* tetragonal P42/nmc Hf$_{0.25}$Zr$_{0.75}$O$_2$ with Ce substituting 6.25% of the cations, fully relaxed, single Zr$_{23}$Hf$_7$Ce$_2$O$_{64}$ SQS: DFT (LDA) (remark: the same calculation in r2SCAN+rVV10 missed its lab check) mean static relative permittivity at constant strain 41.1, minimum principal value of the static relative permittivity tensor at fixed strain 21.7, intermediate principal static dielectric constant at constant strain 48.3, largest principal static ε$_r$ at constant strain 53.2